Simulation summary

wurtzite AlN with In on 8.33% of the cation sites and Gd on 8.33% of the cation sites, stress-free, one quasi-random Al40In4Gd4N48 cell / DFT-r2SCAN / static permittivity perpendicular to c (at fixed strain) 8.94 / static permittivity along c (at fixed strain) 10.54
scandium-doped wurtzite Zn₀.₆₇Mg₀.₃₃O (8.33% of the cation sites) with 4.17% compensating cation vacancies, stress-free, Zn₂₆Mg₁₆Sc₄O₄₈ SQS supercell, one configuration / DFT-PBEsol (remark: not checked against measurements) / static permittivity perpendicular to c (at fixed strain) 7.99 / static permittivity along c (at fixed strain) 12.34